Calculated properties

Within r²SCAN, Al_{i} in trimolybdenum silicide (Mo3Si) in #223 (remark: not checked against measurements; it pushes an atom of Si off its site) is found to have a solution energy of Al relative to bulk Al of 6.03 eV.